At the r2SCAN+U+rVV10 level, HgFe₂Br₈ [C2/m] shows a mean Bader basin volume V_Bader of Hg of 21.1 Å^3, a mean Bader basin volume V_Bader of Fe of 12.3 Å^3 and a mean Bader basin volume V_Bader of Br of 37.0 Å^3.

According to DFT (r2SCAN), Ta₂MoSi₂ [P4/mbm] has a mean Bader basin volume V_Bader of Ta of 14.3 Å^3, a mean Bader basin volume V_Bader of Mo of 16.7 Å^3 and a mean Bader basin volume V_Bader of Si of 15.3 Å^3.

According to DFT (r2SCAN), Li₆CdPb [R-3m] has a mean Bader basin volume V_Bader of Li of 4.1 Å^3, a mean Bader basin volume V_Bader of Cd of 58.6 Å^3 and a mean Bader basin volume V_Bader of Pb of 64.0 Å^3.

At the DFT (r2SCAN) level, Ce₆Ru₂Hg [C2/m] shows a mean Bader basin volume V_Bader of Ce of 23.5 Å^3, a mean Bader basin volume V_Bader of Ru of 23.2 Å^3 and a mean Bader basin volume V_Bader of Hg of 35.8 Å^3.

According to DFT (r2SCAN), KSr₂IrH₈ [P-3m1] has a mean Bader basin volume V_Bader of K of 20.2 Å^3, a mean Bader basin volume V_Bader of Sr of 19.4 Å^3, a mean Bader basin volume V_Bader of Ir of 19.4 Å^3 and a mean Bader basin volume V_Bader of H of 10.2 Å^3.

According to DFT (r2SCAN), Mn₂ZnGa₂ [C2/m] has a mean Bader basin volume V_Bader of Mn of 13.5 Å^3, a mean Bader basin volume V_Bader of Zn of 16.3 Å^3 and a mean Bader basin volume V_Bader of Ga of 17.4 Å^3.

According to DFT (r2SCAN), Co₃RhIr₄ [Pmma] has a mean Bader basin volume V_Bader of Co of 9.6 Å^3, a mean Bader basin volume V_Bader of Rh of 13.1 Å^3 and a mean Bader basin volume V_Bader of Ir of 15.7 Å^3.

At the r2SCAN+rVV10 level, Na2CeUSe4 [P2/m] shows a mean Bader basin volume V_Bader of Na of 9.7 Å^3, a mean Bader basin volume V_Bader of Ce of 21.2 Å^3, a mean Bader basin volume V_Bader of U of 22.6 Å^3 and a mean Bader basin volume V_Bader of Se of 38.3 Å^3.

At the DFT (r2SCAN) level, YAu₂GaAl [P4/nmm] shows a mean Bader basin volume V_Bader of Y of 16.6 Å^3, a mean Bader basin volume V_Bader of Au of 28.7 Å^3, a mean Bader basin volume V_Bader of Ga of 15.7 Å^3 and a mean Bader basin volume V_Bader of Al of 7.9 Å^3.

At the DFT (r2SCAN) level, Zr₄Au₃ [I4/mmm] shows a mean Bader basin volume V_Bader of Zr of 17.4 Å^3 and a mean Bader basin volume V_Bader of Au of 23.7 Å^3.

According to r2SCAN+rVV10, SrIn₂SnCl₆ [R3] has a mean Bader basin volume V_Bader of Sr of 19.4 Å^3, a mean Bader basin volume V_Bader of In of 30.9 Å^3, a mean Bader basin volume V_Bader of Sn of 23.9 Å^3 and a mean Bader basin volume V_Bader of Cl of 31.1 Å^3.

At the r2SCAN+rVV10 level, NaCdAcBr₆ [P-31c] shows a mean Bader basin volume V_Bader of Na of 9.9 Å^3, a mean Bader basin volume V_Bader of Cd of 16.9 Å^3, a mean Bader basin volume V_Bader of Ac of 25.6 Å^3 and a mean Bader basin volume V_Bader of Br of 40.6 Å^3.

At the DFT (r2SCAN) level, Ca₂Pt₃ZnGa₄ [P-4m2] shows a mean Bader basin volume V_Bader of Ca of 13.7 Å^3, a mean Bader basin volume V_Bader of Pt of 26.9 Å^3, a mean Bader basin volume V_Bader of Zn of 16.1 Å^3 and a mean Bader basin volume V_Bader of Ga of 15.8 Å^3.

According to DFT (r2SCAN), LaFeAl5 [P4/mmm] has a mean Bader basin volume V_Bader of La of 21.7 Å^3, a mean Bader basin volume V_Bader of Fe of 27.3 Å^3 and a mean Bader basin volume V_Bader of Al of 16.8 Å^3.

At the DFT (r2SCAN) level, RbGeH3 [P21/m] shows a mean Bader basin volume V_Bader of Rb of 29.1 Å^3, a mean Bader basin volume V_Bader of Ge of 26.7 Å^3 and a mean Bader basin volume V_Bader of H of 12.7 Å^3.

At the DFT (r2SCAN) level, V₂RhPd [P4/mmm] shows a mean Bader basin volume V_Bader of V of 10.3 Å^3, a mean Bader basin volume V_Bader of Rh of 17.1 Å^3 and a mean Bader basin volume V_Bader of Pd of 17.6 Å^3.

According to r2SCAN+rVV10, YScI₆ [C2] has a mean Bader basin volume V_Bader of Y of 15.7 Å^3, a mean Bader basin volume V_Bader of Sc of 11.4 Å^3 and a mean Bader basin volume V_Bader of I of 49.0 Å^3.

According to r2SCAN+rVV10, Cs₂Hg₃I₈·H₂O [Cm] has a mean Bader basin volume V_Bader of Cs of 40.6 Å^3, a mean Bader basin volume V_Bader of Hg of 27.8 Å^3, a mean Bader basin volume V_Bader of O of 21.2 Å^3, a mean Bader basin volume V_Bader of H of 2.9 Å^3 and a mean Bader basin volume V_Bader of I of 49.0 Å^3.

According to DFT (r2SCAN), Ba2Pt3Zn6 [P-62m] has a mean Bader basin volume V_Bader of Ba of 24.5 Å^3, a mean Bader basin volume V_Bader of Pt of 27.1 Å^3 and a mean Bader basin volume V_Bader of Zn of 16.7 Å^3.

According to DFT (r2SCAN), LiNbCoGa [F-43m] has a mean Bader basin volume V_Bader of Li of 2.8 Å^3, a mean Bader basin volume V_Bader of Nb of 15.6 Å^3, a mean Bader basin volume V_Bader of Co of 16.0 Å^3 and a mean Bader basin volume V_Bader of Ga of 16.6 Å^3.

According to DFT (r2SCAN), Zr₂ZnGe₂ [C2/m] has a mean Bader basin volume V_Bader of Zr of 15.8 Å^3, a mean Bader basin volume V_Bader of Zn of 15.1 Å^3 and a mean Bader basin volume V_Bader of Ge of 21.1 Å^3.

At the DFT (r2SCAN) level, Sc₂PtAg [P4/mmm] shows a mean Bader basin volume V_Bader of Sc of 10.9 Å^3, a mean Bader basin volume V_Bader of Pt of 28.4 Å^3 and a mean Bader basin volume V_Bader of Ag of 24.1 Å^3.

At the DFT (r2SCAN) level, La₂Cu₄Ga₃Al [P-4m2] shows a mean Bader basin volume V_Bader of La of 21.9 Å^3, a mean Bader basin volume V_Bader of Cu of 18.1 Å^3, a mean Bader basin volume V_Bader of Ga of 18.4 Å^3 and a mean Bader basin volume V_Bader of Al of 12.5 Å^3.

At the r2SCAN+rVV10 level, Sc₂CBr₂ [P-3m1] shows a mean Bader basin volume V_Bader of Sc of 9.9 Å^3, a mean Bader basin volume V_Bader of C of 18.9 Å^3 and a mean Bader basin volume V_Bader of Br of 30.4 Å^3.

At the DFT (r2SCAN) level, Ti2Fe3Al [P4/mmm] shows a mean Bader basin volume V_Bader of Ti of 9.2 Å^3, a mean Bader basin volume V_Bader of Fe of 16.3 Å^3 and a mean Bader basin volume V_Bader of Al of 6.3 Å^3.

At the DFT (r2SCAN) level, Sr₄RhTi₃O₁₂ [C2/m] shows a mean Bader basin volume V_Bader of Sr of 15.4 Å^3, a mean Bader basin volume V_Bader of Rh of 10.3 Å^3, a mean Bader basin volume V_Bader of Ti of 6.7 Å^3 and a mean Bader basin volume V_Bader of O of 12.2 Å^3.

According to DFT (r2SCAN), Ra₂AmNbO₆ [Fm-3m] has a mean Bader basin volume V_Bader of Ra of 26.2 Å^3, a mean Bader basin volume V_Bader of Am of 16.8 Å^3, a mean Bader basin volume V_Bader of Nb of 8.9 Å^3 and a mean Bader basin volume V_Bader of O of 14.0 Å^3.

At the DFT (r2SCAN) level, MgPt [P4/mmm] shows a mean Bader basin volume V_Bader of Mg of 5.0 Å^3 and a mean Bader basin volume V_Bader of Pt of 25.9 Å^3.

According to DFT (r2SCAN), CoRh₅ [P4/mmm] has a mean Bader basin volume V_Bader of Co of 10.3 Å^3 and a mean Bader basin volume V_Bader of Rh of 14.0 Å^3.

At the r2SCAN+rVV10 level, Cs3Ag2Br7 [I4/mmm] shows a mean Bader basin volume V_Bader of Cs of 37.8 Å^3, a mean Bader basin volume V_Bader of Ag of 17.0 Å^3 and a mean Bader basin volume V_Bader of Br of 35.8 Å^3.

According to DFT (r2SCAN), LaCu4Ag8 [I4/mmm] has a mean Bader basin volume V_Bader of La of 21.5 Å^3, a mean Bader basin volume V_Bader of Cu of 13.4 Å^3 and a mean Bader basin volume V_Bader of Ag of 18.2 Å^3.

According to DFT (r2SCAN), ZrV2O7 [Pa-3] has a mean Bader basin volume V_Bader of Zr of 10.2 Å^3, a mean Bader basin volume V_Bader of V of 7.8 Å^3 and a mean Bader basin volume V_Bader of O of 18.8 Å^3.